{"formula": "TiTe3", "sg": "P21/m", "xc": "r2SCAN+rVV10", "shear modulus [GPa]": 17, "Young's modulus [GPa]": 43}
{"formula": "rhombohedral arsenic(III) iodide", "xc": "DFT-r2SCAN", "shear modulus [GPa]": 4, "Young's modulus [GPa]": 10}